Calculated properties

InBrF₂ (C2/m, monoclinic) / an optimally tuned hybrid (PBE-based) / tuned amount of Fock exchange in the short range: 42.8 % / WF spread Ω for the orbital used to tune the hybrid: 1.61 Å²